Calculated properties

CH2CO(ads) → CH2C(ads) + O(ads) on the Ir(111) surface was studied in harmonic transition-state theory on RPBE//rev-vdW-DF2, where its log10(k_f/s⁻¹) at 200 °C equals -1.5, its log10(k_f/s⁻¹) at 300 °C equals 1.1, its log10(k_f/s⁻¹) at 400 °C equals 2.8, its log10 of the reverse rate constant in s⁻¹ at 300 °C, per site at unit coverages equals -0.4 and its log10 of the reaction probability per gas-surface collision at 300 °C equals -10.2. Within harmonic transition-state theory on RPBE//rev-vdW-DF2, the reaction Ta(Cp)* + H* → Ta* + CpH* on Al-terminated Al3Ta(110) (remark: only an estimate, as no saddle converged) is found to have a log₁₀(k_1/s⁻¹), forward step, per site with θ = 1 for each adsorbed reactant, T = 200 °C of -12.9, a log₁₀(k_1/s⁻¹), forward step, per site with θ = 1 for each adsorbed reactant, T = 300 °C of -8.3, a log₁₀(k_1/s⁻¹), forward step, per site with θ = 1 for each adsorbed reactant, T = 400 °C of -5.1 and a log10 of the reverse rate constant in s⁻¹ at 300 °C, per site at unit coverages of 13.1.